Simulation summary

Task: estimate the DFT-LDA result for TiMoGeC₃ (space group P3m1) (+1.6% biaxial strain in the (0001) plane).
Answer: N(E) within ~0.4 eV of E_F 0.211 states/eV per atom